Task: estimate the HSE06 hybrid DFT result for a Cu atom occupying a Ni lattice site in cubic Ni3Si [Pm-3m, cubic] (site fraction 1/24).
Answer: mean density of states in a window of roughly ±0.4 eV centred on EF 0.264 states/eV per atom

Q: What does mBEEF give for MgSc2Hf [P4/mmm]?
A: The mean density of states in a window of roughly ±0.4 eV centred on EF is 0.977 states/eV per atom.

Task: estimate the DFT-LDA result for Heusler MnCo2Si [Fm-3m].
Answer: mean density of states in a window of roughly ±0.4 eV centred on EF 0.508 states/eV per atom, electron spin polarization in an energy window around EF 25.55 % and largest atomic spin magnetic moment 2.822 μ_B
In experiments on it, the ordered moment is 3.57 μB (Heusler, for Mn).

Q: What does DFT-LDA give for a neutral Ta antisite on the Co site (site 1 of 4) in tetragonal Co12MoNb2Ta [I4mm, tetragonal] (32-atom supercell)?
A: The mean density of states in a window of roughly ±0.4 eV centred on EF is 0.989 states/eV per atom.

Q: What does r2SCAN+D3(BJ)-ATM+SOC give for a neutral Si vacancy in YAuSi [P63/mmc] (24-atom cell)?
A: The mean density of states in a window of roughly ±0.4 eV centred on EF is 0.438 states/eV per atom.

Q: What does DFT (PBEsol) give for tetragonal AuMg2Pd9 [P4/mmm, tetragonal]?
A: The mean density of states in a window of roughly ±0.4 eV centred on EF is 0.852 states/eV per atom.

Q: What does r2SCAN+SOC give for tetragonal AgHfZr [P4/nmm, tetragonal]?
A: The mean density of states in a window of roughly ±0.4 eV centred on EF is 0.885 states/eV per atom.

Task: estimate the OFR2 result for the neutral Mo vacancy in orthorhombic C3MoY3 [Cmcm, orthorhombic] (28-atom supercell).
Answer: mean density of states in a window of roughly ±0.4 eV centred on EF 0.382 states/eV per atom

Q: What does r2SCAN+SOC give for orthorhombic C3Ta2Ti [Pmmm, orthorhombic]?
A: The mean density of states in a window of roughly ±0.4 eV centred on EF is 0.302 states/eV per atom.

Q: What does HSE06 hybrid DFT give for a neutral Sb antisite on the Hf site in tetragonal HfSb2 [P4/nmm, tetragonal] (24-atom supercell)?
A: The mean density of states in a window of roughly ±0.4 eV centred on EF is 0.313 states/eV per atom.

Task: estimate the DFT-LDA result for InSb-IV [Cmcm].
Answer: mean density of states in a window of roughly ±0.4 eV centred on EF 0.359 states/eV per atom

Task: estimate the DFT (PBEsol) result for trigonal AsB3N2 [P3m1, trigonal].
Answer: mean density of states in a window of roughly ±0.4 eV centred on EF 0.106 states/eV per atom

Task: estimate the DFT-LDA result for Sn2SiGeTe6 [P31m].
Answer: mean density of states in a window of roughly ±0.4 eV centred on EF 0.354 states/eV per atom

Q: What does HSE03 give for monoclinic As2W [C2/m, monoclinic]?
A: The mean density of states in a window of roughly ±0.4 eV centred on EF is 0.325 states/eV per atom.

Q: What does DFT (PBEsol) give for triclinic BC3Co2Gd2 [P1, triclinic]?
A: The mean density of states in a window of roughly ±0.4 eV centred on EF is 0.473 states/eV per atom, the electron spin polarization in an energy window around EF is 8.35 %, the largest atomic spin magnetic moment is 6.910 μ_B and the mixing enthalpy with respect to Cc GdCoC2 and Cc GdCoB2 is -7.752 meV per atom.

Task: estimate the DFT (PBEsol) result for the neutral Si vacancy (site 3 of 8) in monoclinic CGeSi2 [Cm, monoclinic] (48-atom supercell).
Answer: mean density of states in a window of roughly ±0.4 eV centred on EF 0.210 states/eV per atom

Q: What does r2SCAN meta-GGA give for Ca3GaO [Pm-3m]?
A: The mean density of states in a window of roughly ±0.4 eV centred on EF is 0.530 states/eV per atom.

Task: estimate the HISS result for the neutral Mg vacancy (8-fold site) in trigonal Bi2IrMg6 [P31m, trigonal] (27-atom supercell).
Answer: mean density of states in a window of roughly ±0.4 eV centred on EF 0.211 states/eV per atom

Task: estimate the vdW-DF-cx result for TiTa4NbC6 [Pmm2].
Answer: mean density of states in a window of roughly ±0.4 eV centred on EF 0.324 states/eV per atom

Q: What does DFT (PBEsol) give for the neutral Mg vacancy in cubic La3MgO [Pm-3m, cubic] (40-atom supercell)?
A: The mean density of states in a window of roughly ±0.4 eV centred on EF is 0.917 states/eV per atom.

Task: estimate the HSE12s result for a neutral Hf antisite on the Ti site (site 2 of 2) in monoclinic ordered Hf0.25Ti0.75MoC2 [P2/m, monoclinic] (32-atom supercell).
Answer: mean density of states in a window of roughly ±0.4 eV centred on EF 0.252 states/eV per atom

Q: What does HSE06+D3(BJ) give for a neutral Sn antisite on the Hf site in trigonal HfSe2SnTe2 [P-3m1, trigonal] (24-atom supercell)?
A: The mean density of states in a window of roughly ±0.4 eV centred on EF is 0.145 states/eV per atom.

Task: estimate the DFT (PBEsol) result for a Co atom occupying a Ta lattice site in beta-NTa2 (site fraction 1/18).
Answer: mean density of states in a window of roughly ±0.4 eV centred on EF 0.444 states/eV per atom, electron spin polarization in an energy window around EF -6.07 %, total spin moment ms of the cell 0.938 μ_B and largest atomic spin magnetic moment 0.753 μ_B

Task: estimate the SOGGA result for monoclinic Au2Pb4Sr3 [C2/m, monoclinic].
Answer: mean density of states in a window of roughly ±0.4 eV centred on EF 0.412 states/eV per atom

Task: estimate the r2SCAN+rVV10 result for a Sn atom occupying a Si lattice site (next to 4 Ge, 1 Mo, 1 Si and 4 W) in tetragonal ordered W0.5Mo0.5Ge0.5Si1.5 [P4mm, tetragonal] (site fraction 1/12).
Answer: mean density of states in a window of roughly ±0.4 eV centred on EF 0.132 states/eV per atom

Task: estimate the DFT (PBEsol) result for a neutral La vacancy (3-fold site) in La5Ir2Sb [Fmmm] (32-atom cell).
Answer: mean density of states in a window of roughly ±0.4 eV centred on EF 0.925 states/eV per atom

Q: What does DFT (PBEsol) give for monoclinic AsBi3Se2 [C2/c, monoclinic]?
A: The mean density of states in a window of roughly ±0.4 eV centred on EF is 0.486 states/eV per atom.

Task: estimate the DFT (PBEsol) result for tetragonal ordered Hf3In0.75Ga0.25 [P4/mmm, tetragonal].
Answer: mean density of states in a window of roughly ±0.4 eV centred on EF 0.796 states/eV per atom

Task: estimate the MS-B86bl result for the neutral Sr vacancy in tetragonal AsFe2PSr [I4mm, tetragonal] (25-atom supercell).
Answer: mean density of states in a window of roughly ±0.4 eV centred on EF 0.750 states/eV per atom

Task: estimate the r2SCAN meta-GGA result for tetragonal BiHfV [I4/mmm, tetragonal].
Answer: mean density of states in a window of roughly ±0.4 eV centred on EF 0.559 states/eV per atom, electron spin polarization in an energy window around EF -45.40 % and largest atomic spin magnetic moment 0.829 μ_B

Q: What does HISS give for tetragonal Pd3Si4Y2Zn [P-4m2, tetragonal]?
A: The mean density of states in a window of roughly ±0.4 eV centred on EF is 0.267 states/eV per atom.

Q: What does optPBE-vdW give for trigonal As2Cu2LaSr [P-3m1, trigonal]?
A: The mean density of states in a window of roughly ±0.4 eV centred on EF is 0.358 states/eV per atom.